Computed values

Calculations on N_{i} in CdAg2GeTe3Se (space group Cm, #8) with the study of a defect (r2SCAN+rVV10, against HSE06's band edges) yield a formation energy of the defect with the Fermi level at mid-gap, under growth conditions that favour it of 3.33 eV and a midgap interstitial formation energy E_form relative to the elemental phase of 2.30 eV.
With HSE06, we obtain for BiNdO4 (space group C2/c, #15) (remark: 4f levels left out) a calculated E_gap of 2.3 eV.